Computed values

Crystal  Space group  Case  Functional  Remark  Result
alpha-Al2O3  R-3c  Cl on O's site next to N on O's site, in its lowest form at each charge  DFT-HSE06  not checked against measurements  formation enthalpy change ΔHf of the defect (q = +2, EF = E_VBM) at -1.5% hydrostatic volumetric strain 350 meV; formation enthalpy change ΔHf of the defect (q = +2, EF = E_VBM) at +1.5% hydrostatic volumetric strain -346 meV; formation enthalpy change of the defect in charge state +2 with -2% equibiaxial strain in the (001) plane, Fermi energy at the valence-band edge 920 meV; formation enthalpy change of the defect in charge state +2 with +2% equibiaxial strain in the (001) plane, Fermi energy at the valence-band edge -492 meV; formation energy at -1% strain under [100] uniaxial stress relative to the unstrained crystal, charge state +2, energetically most favourable orientation, Fermi level at the valence band maximum 129 meV; formation energy at +1% strain under [100] uniaxial stress relative to the unstrained crystal, charge state +2, energetically most favourable orientation, Fermi level at the valence band maximum -112 meV
NH2/NH-terminated β-Si3N4(0001) with 6.0 NH2 nm⁻² and 6.0 NH nm⁻²  -  Si atom (in H5N2Si; bonded to 2 H and N, and to N of the surface) of the adsorbed product of the step N-SiH2Cl* + N2H4 → N-SiH2(NHNH2)* + HCl (earlier: SiH2Cl2 binds at N-H and loses Cl as HCl), adsorption density 0.67 nm⁻²  r2SCAN ΔSCF on r2SCAN+rVV10 geometries  not checked against measurements; the product may have lower forms  chemical shift of the silicon 2p3/2 binding energy relative to Si with 2 H and 2 Cl neighbours in SiH2Cl2 vapour -3.62 eV; initial-state contribution to the Si 2p3/2 core-level shift relative to Si bonded to 2 H and 2 Cl in gas-phase SiH2Cl2 -2.51 eV; final-state (relaxation) contribution to the Si 2p3/2 binding-energy shift vs Si bound to 2 H and 2 Cl in gaseous SiH2Cl2 -1.11 eV
tetragonal strontium titanium trioxide  -  Ag on the Ti site, charge -1, spin 1, about C1 symmetry, nucleus: Ti with 6 O at 1.88 to 2.05 Å, 3.93 Å from the atom with the most spin, mean of 2 alike  r2SCAN on HSE06 geometries  hardly checked against measurements for such a metal; some of the distortion may be the host's own; in a test radical the isotropic part was over 25% off the all-electron value  isotropic part of the ⁴⁷Ti hyperfine tensor -5.41 MHz; dipolar hyperfine constant T for ⁴⁷Ti (A∥ = a_iso + 2T) -1.14 MHz
Q³ α-cristobalite SiO2(101) surface (4.9 SiOH nm⁻²)  -  band of the rock of CH3 bonded to Si (mixed with the antisymmetric Si-C stretch of CH3 bonded to Si; the 2nd highest in wavenumber of 3 such; 2 modes per cell) at the reacting site before the step O-SiMe3* + SiH2(NEt2)2 → O-SiH2(NEt2)* + SiMe3(NEt2) (earlier: SiMe3(NMe2) binds at O-H and loses NMe2 as HNMe2), lateral cell size 1.6 nm²  r2SCAN+rVV10  such values missed their lab check in r2SCAN+rVV10  min. harmonic freq. in the band 758 cm-1; highest harmonic frequency in the band 767 cm-1
indium gallium oxide (amorphous, 1 In per 5 Ga)  -  Ga atom (neighbours O at 1.81, 1.84, 1.85 and 1.87 Å; nearest metal Ga at 3.01 Å; 4.33 Å from the defect) at an O vacancy with one H 2.8 Å away (charge 0; as H on metal; the missing O was bonded to 1 In and 2 Ga; the metals nearest to the vacant site are Ga at 2.1 Å, In at 2.2 Å, Ga at 2.6 Å, In at 2.8 Å and Ga at 3.2 Å)  DFT-r2SCAN  a learned potential made the glass; this form is never the stable one in HSE06  atomic s spin population ρs in the PAW sphere 0.003 electrons; l = 1 projected spin population in the atom's PAW augmentation sphere 0.003 electrons; local d spin magnetization in the PAW sphere 0.001 electrons
4H-carborundum  P63mc  Ge–O complex (Ge_{Si}–O_{C}), 4H phase, S = 1/2 center at the C h site and Si k site, net charge +1 e, local symmetry close to Cs  r2SCAN on HSE06 geometries  -  total spin-up minus spin-down population of the C atoms 0.24 electrons; total spin-up minus spin-down population of the Ge atoms 0.43 electrons; total spin-up minus spin-down population of the O atoms 0.12 electrons; total spin-up minus spin-down population of the Si atoms 0.21 electrons
interstitial O2 in an amorphous In–Ga–Zn oxide with atomic ratio In:Ga:Zn = 2:1:2  -  -  DFT-HSE06  a learned potential made the glass; not checked against measurements, and a related check on crystals missed  standard deviation over sites beside voids of the effective correlation energy U 0.41 eV
a-In–Ga–Zn–O with cation ratio In:Ga:Zn = 1:1:4  -  O atom (of those within 4 Å) whose 1s level changes most at an O vacancy holding one H (charge -1; with two electrons trapped on metals)  LAK ΔSCF on r2SCAN geometries  not checked against measurements; a learned potential made the glass; most sites may ionize in a larger cell; some sites include a lasting rearrangement of the glass; most sites are probably less stable than at charge +1  1σ of the O 1s CLS (N = 22 sites) 0.56 eV
B4C (tetraboron carbide)  Cm  Mn at an interstitial site, atoms exchanged with reservoirs of the pure elements  rev-vdW-DF2 with HSE06 band edges  a lower state may be missing; not checked against measurements  defect formation enthalpy with the Fermi energy at midgap 3.83 eV; preferred defect charge q with the electron chemical potential at mid-gap 0.00 e
gallium zinc oxide (amorphous, 1 Ga per 1 Zn)  -  Zn atom (bonded to 4 O; 3.74 Å from the defect) at interstitial H (charge -1; as a hydroxyl; nearest metals Zn at 2.4 Å, Zn at 2.4 Å, Zn at 2.6 Å, Zn at 2.7 Å and Zn at 3.2 Å)  LAK on r2SCAN geometries  such values missed their lab check; a learned potential made the glass; metals trap two of the electrons; includes a lasting rearrangement of the glass  ⁶⁷Zn C_Q -27.6 MHz
freestanding graphene  -  one impact of a neutral 15 eV Ar atom, 0° incidence along the surface normal, b = 1.10 Å and b = 1.11 Å for two top-layer C atoms, Ts = 0 K, when the projectile feels the largest force  PBEsol on r2SCAN geometries  not checked against measurements; one trajectory, not a mean  P.E. w.r.t. the resting slab and a non-interacting projectile 8.54 eV
B diffusion along the coincidence interface of Ru(0001) with N-terminated TiN(111)  -  matched at 16:13 surface cells, rotated by 13.9°, TiN strained by 0.3% and 0.3%  DFT-r2SCAN  this method missed its lab check; an idealized interface  activation energy for diffusion along [2-1-10] (including any defect formation energy) 1.41 eV; activation energy for diffusion along [01-10] (including any defect formation energy) 1.41 eV; activation energy in the easiest direction minus the bulk value -0.34 eV; Qgb − Qv + E_seg (minimum over directions, E_seg < 0 for segregation) -1.05 eV
single oxygen vacancy flanked by 2 N that substitute for 2 O, near the interface of amorphous Al2O3 on amorphous InGaZnO4  -  d_int = 2.4 Å (in a-InGaZnO4, from interface #1)  DFT-HSE06  one site in one model; involves a charge at which two N have bonded as N2 or its anion; the defect moves or rebonds away from this site; includes a wider rearrangement of the stack; an unsure charge correction; this method missed its lab check  thermodynamic transition level ε(+6/+5) relative to the valence band maximum of amorphous InGaZnO4 1.25 eV
GaAs (gallium monoarsenide)  -  Be–vacancy complex (Be_{Ga}–v_{Ga}), N↑ − N↓ equivalent to 0 μB at q = 0 and 1 μB at q = -1, higher-lying local minimum at q = -1  DD-r2SCAN  the same atoms are lower as another defect; the spin is unsure; may be a broken-symmetry spin state  (0/-) defect level above the top of the valence band 0.35 eV; (0/-) defect level below the bottom of the conduction band 1.00 eV
InAlP2 (P-4m2) with Si on 6.25% of the Al sites (6.8×10²⁰ cm⁻³)  -  ordered alloy, periodic array of neutral dopants, at the undoped r2SCAN lattice, no spin-orbit coupling  TASK on r2SCAN geometries  not checked against measurements  ΔE_VBM (doped minus undoped, host cores aligned) -0.029 eV; unfolded weight at the valence band edge Ev 99 %; percentage contribution of silicon to the valence band maximum (VBM) 0.3 %; EC(doped) − EC(undoped) with the host cores aligned -0.080 eV; unfolded spectral weight of the conduction band minimum 97 %; proportion of the CBM wavefunction residing on Si 3.7 %
the Mo vacancy on Si-terminated C11b MoSi2(112)  -  top atoms shifted to the lowest form found in the cut's own cell  DFT-r2SCAN  not checked against measurements; its lowest form is Si vacancy plus Mo vacancy plus Si adatom; a lower path may exist; a lower form of the defect may exist; may depend on the cell's size; may not be converged with the cell's size; uses lower magnetic states in which it wasn't relaxed; this form of the face wouldn't be stable in equilibrium  magnitude of the imaginary frequency at the saddle point, along [11-1] 3.0 THz